cubic GaAs (#216), Ga on As's site at the As core of the Lomer edge dislocation, Burgers vector 1/2⟨110⟩, line along ⟨110⟩, glide plane (001), core structure: 5/7 ring, one defect per 16.0 Å of line by DFT-r2SCAN (remark: the crystal between the cell's cores is strongly sheared) -> nearest-neighbor distance of Ga at the dislocation core, charge state -2 2.42 Å, net atomic charge of Ga at the dislocation core from Löwdin population analysis, charge state -2 -0.28 e, separation between the most favourable binding site and the centre of the dislocation core in charge state -2 4.8 Å, percentage excess in Voronoi volume, in the pristine core, at its preferred site in charge state -2 9.0 %
amorphous phase of In-Ga-Zn-O with 2:1:3 cation stoichiometry, O atom (bonded to 1 In and 2 Zn; 2.97 Å from the defect) at interstitial H (charge +1; as a hydroxyl; nearest metals Zn at 2.4 Å, In at 2.7 Å, In at 2.7 Å, Zn at 2.9 Å and Zn at 3.0 Å) by DFT-r2SCAN (remark: such values missed their lab check; a learned potential made the glass) -> C_Q(¹⁷O) 4.91 MHz, electric field gradient asymmetry parameter 0.18
breaking of the Hf-O bond in a cluster model of HfO₂, HfF₃-OHf(OH)₃, on reaction with HF in the aqueous phase, 3 further explicit waters, etchant at 1 mol/L, a path on which the metal first binds the new group by ωB97M-V/SMD//B3LYP-D4 (remark: this method missed its lab check; the metal has fewer neighbors than in many solids, so may react far more easily than its film; the metal may hold too few waters; ωB97M-V's barriers on metals are below measured ones; forms with a further bridge, which can be much lower, were left out) -> maximum Gibbs energy rise from the reactants or any minimum to a later transition state at 25 °C 65.6 kJ/mol, log10 of the Eyring rate constant per bond (s⁻¹) at 25 °C and 1 M etchant 1.3
reaction SiH₂I₂* → SiHI₂* + H* on Ni-terminated δ-Ni₂Si(100) (axes b < a < c) precovered with 5.7 Cl per nm², 1.05 nm² cell by rev-vdW-DF2 (remark: this method missed its lab check on clean surfaces' barriers; an adsorbed state may be short-lived; it may split as it lands) -> energy barrier for the surface reaction from the adsorbed initial state 0.10 eV
Ru(0001) with 4.0 I/nm² on the terrace, etch step *RuI + *I → RuI2(g) (the Ru is an adatom, and takes I from the terrace), 1.01 nm² cell by rev-vdW-DF2//r2SCAN+rVV10 (remark: not checked against measurements; its electronic state is in doubt; the open-shell product is less sure) -> net reaction energy after product desorption 5.73 eV, reaction energy of the product desorption step 5.57 eV
non-crystalline In-Ga oxide of metal composition In:Ga = 2:1, O atom (bonded to 4 In at 2.10 to 2.27 Å), defect-free, quenched sample 7 by HSE06 on r2SCAN geometries (remark: such values missed their lab check; a learned potential made the glass) -> C_Q(¹⁷O) 1.97 MHz
Co at the Σ5 (001) twist grain boundary in fcc Ir, substituting for Ir, 1.35 solute atoms per nm² by DFT (LDA) (remark: the functionals differ on the solute's moment) -> Co dopant magnetic moment 0.67 μ_B
Mo(110) (clean), band of the symmetric Mo-C stretch of C bonded to Co, three Mo and O (mixed with the skeletal bend at C bonded to Co, three Mo and O; one mode per cell) at the reacting site after the step CoCp(CO)2 → Co(C5H5)(CO)* + CO*, 1.1 nm² cell by r2SCAN+rVV10 (remark: the product may have lower forms) -> mean internuclear distance r of the bonds taking part in the stretch 2.192 Å, Cartesian spring constant between the bonded atoms along the internuclear axis 5.1 eV/Å², fraction of the band's vibrational character from the assigned motion 25 %
trigonal Pt₂Al₃ (#164), free-standing 0.44 nm diameter [0001] nanowire, 5 atoms per repeat, as Al3Pt2 by DFT-r2SCAN (remark: this method missed its lab check on elements' work functions) -> work function 4.40 eV
shorted FeCAP made of (001)-oriented Pca21 ZrO₂ and Re(0001) electrodes, 8 cation planes thick, hcp Re strained to fit the film, abrupt single-domain model, polarization counted from cubic fluorite by PBEsol in Quantum ESPRESSO on r2SCAN+rVV10 geometries (remark: the same calculation in HSE06 missed its lab check; the electrode is strained by up to 6.0%) -> φBn at the interface where P points from the electrode into the film 1.19 eV, electron barrier Φe at the interface with positive bound polarization charge 2.02 eV, hole barrier height for polarization directed away from the interface 2.69 eV, Φp (P pointing toward the interface) 1.86 eV
beta-Ga₂O₃ (#12), gallium-site potassium (KGa), charge +2, spin 2, on the Ga site with 4 O at a mean 1.84 Å, about C1 symmetry, nucleus: O with 3 Ga at 2.00 to 2.04 Å and 1 K at 2.26 Å, 3.79 Å from the atom with the most spin by DFT-HSE06 (remark: a lower, rearranged state exists; the ground state is unsure) -> ¹⁷O isotropic hyperfine coupling constant -10.9 MHz, A_dip(¹⁷O) (A∥ = A_iso + 2A_dip) -30.7 MHz, ¹⁷O quadrupolar coupling constant CQ -12.8 MHz, asymmetry parameter η 0.03, site spin magnetisation (Voronoi-cell integration) 0.784 electrons, s-orbital spin population in the atom's PAW sphere 0.011 electrons
RuSi (Pm-3m), Pd on Si's site, rich limits set by the pure elements or spontaneous vacancies, ignoring other compounds by optB86b-vdW on r2SCAN geometries (remark: not checked against measurements; may not be converged with the cell's size) -> Pd impurity formation energy in the Ru-rich limit, referenced to bulk Pd 1.04 eV, Pd impurity formation energy in the Si-rich limit, referenced to bulk Pd 1.64 eV
gas-phase reaction Ti(N(CH₃)₂)4 + SiH₂Cl₂ → TiH(N(CH₃)₂)3 + SiHCl₂N(CH₃)₂ by ωB97X-D3(BJ) -> molar entropy of the transition structure for elementary step 2 of 2 on the singlet PES relative to the separated reactants (298 K, 1 bar) -215.5 J/(mol K), zero-point part of the activation enthalpy with respect to the separated reactants in step 2 of the 2-step singlet mechanism 8.1 kJ/mol
adsorbate-free Si(001)-(2x1), band of the antisymmetric Ge-H stretch of GeH2 bonded to two Ge (mixed with the Ge-H stretch of GeH2 bonded to Ge; one mode per cell) at the reacting site after the step Ge2H6(g) → Ge2H5* + H* (at the two atoms of one dimer (bare Ge and bare Ge)), 2.4 nm² cell by DFT-PBEsol (remark: not checked against measurements; the product may have lower forms; rough, from few k-points) -> infrared intensity per cell, sum of the two in-plane polarizations 58 km/mol
Al(CH₃)₃* → Al(CH₃)₂* + CH₃* on the (110) face of CoAl, Al/Co-terminated, with 6.6 CH₃ nm⁻² preadsorbed, 0.91 nm² cell by RPBE//rev-vdW-DF2 (remark: the layer rearranges into a higher form than its reference, and a lower one may exist; an adsorbed state may be short-lived; only an estimate, as no saddle converged; DFT didn't follow the whole path) -> reverse reaction barrier with respect to separately adsorbed products 1.89 eV
orthorhombic MoN (#62), rhenium diffusion by exchange with a vacancy, on Mo's site, paired with a vacancy of Mo, axes b < c < a by RPBE on r2SCAN geometries (remark: not checked against measurements; the perfect host can distort, which makes this less sure) -> binding energy of the solute–vacancy pair (positive values mean binding) 0.23 eV
gas-phase ligand-exchange reaction Sn(CH₃)₄ + BH₃ → SnH(CH₃)₃ + BH₂CH₃ by transition-state theory with Eckart tunneling on CCSD(T)//ωB97X-D3(BJ) (remark: not checked against measurements; its basis overbinds saddles with such heavy atoms, so the barrier is probably too low) -> common logarithm of the high-pressure limiting rate coefficient in cm³ molecule⁻¹ s⁻¹ at 100 °C -16.2, common logarithm of the high-pressure limiting rate coefficient in cm³ molecule⁻¹ s⁻¹ at 200 °C -15.4, common logarithm of the high-pressure limiting rate coefficient in cm³ molecule⁻¹ s⁻¹ at 300 °C -14.9, common logarithm of the high-pressure limiting rate coefficient in cm³ molecule⁻¹ s⁻¹ at 400 °C -14.5
amorphous SrTiO3, reaction Sr-O + NH3 → Sr-NH2 + H-O of one molecule with one Sr-O bond, at one 2.54 Å bond picked for a low transition state, with the attacked Sr bonded to 6 O, and the leaving O to 1 Ti and 3 Sr at angles of 98°, 109° and 133° to the bond, with the molecule beside it, before it reacts by r2SCAN+rVV10 (remark: a learned potential made the glass; other bonds change too) -> Bader charge on the attacked Sr atom 1.62 e, net Bader charge on the departing O -1.31 e, q_Bader(N of the molecule) -1.34 e, net atomic charge of the transferred H from Bader analysis 0.42 e
α-cristobalite SiO₂(101) surface with 4.9 single silanol groups per nm², band of the bend of OH bonded to Hf (mixed with the Hf-O stretch of OH bonded to Hf; torsion of OH bonded to Si; the lower in wavenumber of 2 such; one mode per cell) at the reacting site before the step O-HfCl(OH)2* + H2O → O-Hf(OH)3* + HCl (earlier: HfCl4 binds at O-H and loses Cl as HCl, then H2O replaces the grafted group's Cl with OH, releasing HCl (twice)), 1.6 nm² cell by DFT-PBEsol (remark: not checked against measurements; rough, from few k-points) -> infrared intensity per cell, sum of the two in-plane polarizations 100 km/mol
amorphous InGaZnO4 with 6.9 OH per nm², reaction O-H* + O-Zr(NEtMe)3* → (O)2Zr(NEtMe)2* + HNEtMe (later ligand exchange; following O-H* + Zr(NEtMe)4 → O-Zr(NEtMe)3* + HNEtMe; the grafted Zr is bonded to one O and one OH of the surface), 1.16 nm² cell by HSE06-D3(BJ)//r2SCAN+rVV10 (remark: r2SCAN+rVV10 missed its lab check on barriers; a higher saddle may lie on the way; may be largely strain; one patch of a glass that a learned potential made; other bonds change too; the forward barrier counts from a state in which a bond has already changed; the saddle covers only a later part of the step; the saddle covers only part of the step; the saddle may be that of another motion) -> reverse activation barrier measured from the adsorbed final state 0.99 eV
zinc-blende CdS, sulfur-site bismuth (BiS) by DD-RSH-CAM (remark: this method missed its lab check on levels) -> emission FWHM at room temperature for hole capture in charge state -1 0.34 eV
gas-phase reaction RhCl₃ + H₂O₂ → Rh(OOH)Cl₂ + HCl by ωB97M-V//ωB97X-D3(BJ) -> Eckart tunnelling correction κ for the highest-energy TS at 100 °C 1, Eckart tunnelling correction κ for the highest-energy TS at 200 °C 1, Eckart tunnelling correction κ for the highest-energy TS at 300 °C 1, Eckart tunnelling correction κ for the highest-energy TS at 400 °C 1
cubic Al₃Sc (#221), randomly placed Hf atoms on Sc sites, 2.9 per 100 lattice sites, or 12% of the Sc sites, atoms at rest, averaged over directions by LDA + Kubo-Greenwood on PBEsol geometries (remark: over 15% unsure, as the sampled cells differ; the extrapolation to zero broadening is over 20% unsure) -> residual resistivity ρ0 3.7 micro-ohm cm, residual resistivity per unit defect concentration 1.3 μΩ cm per % of sites
amorphous phase of In-Ga-Zn-O with 1:1:2 cation stoichiometry, O atom (bonded to 1 In and 2 Zn; 3.62 Å from the defect) at an O vacancy with one H 3.1 Å away (charge -1; as H on metal; the missing O was bonded to 1 In, 1 Ga and 2 Zn; the metals nearest to the vacant site are In at 1.7 Å, In at 2.1 Å, Zn at 2.2 Å, Ga at 2.7 Å and Zn at 3.2 Å) by DFT-r2SCAN (remark: such values missed their lab check; a learned potential made the glass; metals trap two of the electrons, and in HSE06 such forms are almost never as stable as charge +1; includes a lasting rearrangement of the glass) -> C_Q(¹⁷O) 4.86 MHz, electric field gradient asymmetry parameter 0.34